Calculated properties

Q: What does GGA-PBEsol give for the (101) surface of Fe3B2 (iron boride) (P4/mbm, tetragonal) (6.3 Å slab)?
A: The work function is 4.63 eV.